DFT results

## Rb2InSbTe4 (P2/m)
optB88-vdW results
remark: doubtful: the gap is so narrow that the bands may be inverted
me*: 0.14 m_e

## Cs2NaScH6 (Fm-3m)
LDA (VWN) results
me*: 0.87 m_e

## InGaB2As4 (Amm2)
HSE06 results
me*: 0.23 m_e

## BeZnSi2Sb4 (I-4)
HSE06 results
me*: 0.35 m_e

## MgSiO3 (R32)
PBEsol results
me*: 0.38 m_e

## Zn6TiO8 (Fm-3m)
LDA results
me*: 0.24 m_e

## Mg2Zn2S3Te (R3m)
PBEsol results
remark: doubtful: the gap is so narrow that the bands may be inverted
me*: 0.16 m_e

## CsLiSnBr5Cl (P1)
r2SCAN+D3(BJ) results
me*: 0.97 m_e